Computed values

zinc-blende gallium monoarsenide [F$\bar{4}$3m], Se–vacancy defect pair (Se$_{\mathrm{As}}$–v$_{\mathrm{Ga}}$), charge 0, spin 1, about Cs symmetry, nucleus: As with 3 Ga at 2.44 to 2.46 Å, with the most spin, mean of 2 alike by HSE06 (remark: the ground state is unsure) -> ⁷⁵As NQCC 85.1 MHz, EFG asymmetry (V$_{xx}$ − V$_{yy}$)/V$_{zz}$ 0.21, integrated spin magnetization in the atom's Voronoi volume 0.469 electrons, l = 0 projected spin population in the atom's PAW sphere 0.020 electrons, integrated p spin density inside the atomic PAW sphere 0.234 electrons